At the PBEsol level, N-doped tetragonal (P42/nmc) Hf0.5Zr0.5O2 with N on 3.12% of anion sites and charge-compensating O vacancies on 1.56% of O sites (relaxed lattice parameters and positions (zero stress), one Hf16Zr16O61N2 SQS, no configurational averaging) (remark: not checked against measurements) shows a shortest cell edge in the pseudocubic setting of 5.063 angstrom, an intermediate-length cell edge in the pseudocubic setting of 5.068 angstrom and a longest pseudocubic lattice parameter of 5.154 angstrom.

According to PBEsol, Sr-doped antipolar orthorhombic Pbca ZrO2 with 3.12% Sr on the cation sites and 1.56% charge-compensating O vacancies on the O sites (+2% biaxial strain relative to the polar phase's (001) plane, lowest-energy orientation for this phase, one Zr31SrO63 SQS cell) (remark: not checked against measurements) has a shortest cell edge in the pseudocubic setting of 4.957 angstrom, an intermediate-length cell edge in the pseudocubic setting of 5.157 angstrom and a longest pseudocubic lattice parameter of 5.372 angstrom.

At the r2SCAN+rVV10 level, polar orthorhombic (Pca21) HfO2 (clamped to the polar phase's (011) plane at -2% biaxial strain, in its own lowest orientation) (remark: not checked against measurements) shows a shortest cell edge in the pseudocubic setting of 5.023 angstrom, an intermediate-length cell edge in the pseudocubic setting of 5.033 angstrom and a longest pseudocubic lattice parameter of 5.126 angstrom.

At the r2SCAN+rVV10 level, aluminum- and fluorine-doped tetragonal HfO2 (space group P42/nmc) with Al on 3.12% of the cation sites and F on 1.56% of the anion sites (relaxed lattice parameters and positions (zero stress), one Hf31AlO63F SQS, no configurational averaging) (remark: not checked against measurements; the tetragonal cell is distorted, and is tetragonal only on average) shows a shortest cell edge in the pseudocubic setting of 5.048 angstrom, an intermediate-length cell edge in the pseudocubic setting of 5.069 angstrom and a longest pseudocubic lattice parameter of 5.192 angstrom.

At the PBEsol level, antipolar orthorhombic (Pbca) HfO2 co-doped with 3.12 cat.% Al and 3.12 cat.% Nb (relaxed lattice parameters and positions (zero stress), one Hf30AlNbO64 SQS, no configurational averaging) (remark: not checked against measurements) shows a shortest cell edge in the pseudocubic setting of 4.979 angstrom, an intermediate-length cell edge in the pseudocubic setting of 5.034 angstrom and a longest pseudocubic lattice parameter of 5.200 angstrom.

According to PBEsol, t-phase (P42/nmc) HfO2 with W dopants on 6.25% and compensating vacancies on 3.12% of the cation sublattice (relaxed lattice parameters and positions (zero stress), one Hf29W2O64 SQS, no configurational averaging) (remark: not checked against measurements; the tetragonal cell is distorted, and is tetragonal only on average) has a shortest cell edge in the pseudocubic setting of 5.053 angstrom, an intermediate-length cell edge in the pseudocubic setting of 5.066 angstrom and a longest pseudocubic lattice parameter of 5.206 angstrom.

At the r2SCAN level, Pca2₁ HfO2 with 3.12% Sr on cation sites, compensated by vacancies on 1.56% of O sites (+1% biaxial strain relative to the polar phase's (111) plane, lowest-energy orientation for this phase, one Hf31SrO63 SQS cell) (remark: not checked against measurements) shows a shortest cell edge in the pseudocubic setting of 5.056 angstrom, an intermediate-length cell edge in the pseudocubic setting of 5.099 angstrom and a longest pseudocubic lattice parameter of 5.283 angstrom.

According to PBEsol, antipolar orthorhombic (Pbca) HfO2 with La on 12.5% of the cation sites, Ti on 6.25% of the cation sites and compensating vacancies on 3.12% of the O sites (stress-free, one quasi-random Hf26La4Ti2O62 cell) (remark: not checked against measurements) has a shortest cell edge in the pseudocubic setting of 5.066 angstrom, an intermediate-length cell edge in the pseudocubic setting of 5.139 angstrom and a longest pseudocubic lattice parameter of 5.235 angstrom.

According to HSE06, (Mg, W) co-doped monoclinic Hf0.5Zr0.5O2 (P21/c) with 3.12% Mg and 3.12% W on the cation sites (relaxed lattice parameters and positions (zero stress), one Hf15Zr15MgWO64 SQS, no configurational averaging) (remark: not checked against measurements) has a shortest cell edge in the pseudocubic setting of 5.131 angstrom, an intermediate-length cell edge in the pseudocubic setting of 5.171 angstrom and a longest pseudocubic lattice parameter of 5.309 angstrom.

At the HSE06 level, tetragonal (P42/nmc) HfO2 with Eu on 6.25% of the cation sites and compensating vacancies on 1.56% of the O sites (stress-free, one quasi-random Hf30Eu2O63 cell) (remark: not checked against measurements; the tetragonal cell is distorted, and is tetragonal only on average) shows a shortest cell edge in the pseudocubic setting of 5.100 angstrom, an intermediate-length cell edge in the pseudocubic setting of 5.112 angstrom and a longest pseudocubic lattice parameter of 5.180 angstrom.

At the LDA level, P42/nmc-phase Hf0.5Zr0.5O2 whose cation sites are 6.25% Ca and whose O sites are 3.12% vacant, the vacancies compensating the dopant (-2% biaxial strain relative to the polar phase's (111) plane, lowest-energy orientation for this phase, one Hf15Zr15Ca2O62 SQS cell) (remark: not checked against measurements; the tetragonal cell is distorted, and is tetragonal only on average) shows a shortest cell edge in the pseudocubic setting of 5.035 angstrom, an intermediate-length cell edge in the pseudocubic setting of 5.055 angstrom and a longest pseudocubic lattice parameter of 5.081 angstrom.

According to PBEsol, Pca2₁ Hf0.5Zr0.5O2 with 6.25% Y on cation sites, compensated by vacancies on 1.56% of O sites (-2% biaxial strain relative to the polar phase's (001) plane, lowest-energy orientation for this phase, one Hf15Zr15Y2O63 SQS cell) (remark: not checked against measurements) has a shortest cell edge in the pseudocubic setting of 4.949 angstrom, an intermediate-length cell edge in the pseudocubic setting of 5.148 angstrom and a longest pseudocubic lattice parameter of 5.276 angstrom.

At the r2SCAN level, HfO2 in the orthorhombic Pbcn structure with 6.25% Bi on the cation sublattice and 1.56% charge-compensating vacancies on the O sublattice (relaxed lattice parameters and positions (zero stress), one Hf30Bi2O63 SQS, no configurational averaging) (remark: not checked against measurements) shows a shortest cell edge in the pseudocubic setting of 4.955 angstrom, an intermediate-length cell edge in the pseudocubic setting of 5.225 angstrom and a longest pseudocubic lattice parameter of 5.697 angstrom.

At the r2SCAN+rVV10 level, (Lu, Ta) co-doped monoclinic HfO2 (P21/c) with 3.12% Lu and 3.12% Ta on the cation sites (relaxed lattice parameters and positions (zero stress), one Hf30LuTaO64 SQS, no configurational averaging) (remark: not checked against measurements) shows a shortest cell edge in the pseudocubic setting of 5.092 angstrom, an intermediate-length cell edge in the pseudocubic setting of 5.186 angstrom and a longest pseudocubic lattice parameter of 5.260 angstrom.

At the r2SCAN+rVV10 level, monoclinic Hf0.5Zr0.5O2 (P21/c) (0% biaxial strain relative to the polar phase's (111) plane, lowest-energy orientation for this phase, one Hf16Zr16O64 SQS cell) (remark: not checked against measurements; the monoclinic phase is strongly distorted) shows a shortest cell edge in the pseudocubic setting of 5.072 angstrom, an intermediate-length cell edge in the pseudocubic setting of 5.179 angstrom and a longest pseudocubic lattice parameter of 5.398 angstrom.

According to r2SCAN+rVV10, Gd-doped m-HfO2 (P21/c), 6.25 cat% Gd, with 1.56% compensating O vacancies (+1% biaxial strain relative to the polar phase's (001) plane, lowest-energy orientation for this phase, one Hf30Gd2O63 SQS cell) (remark: not checked against measurements) has a shortest cell edge in the pseudocubic setting of 5.087 angstrom, an intermediate-length cell edge in the pseudocubic setting of 5.244 angstrom and a longest pseudocubic lattice parameter of 5.303 angstrom.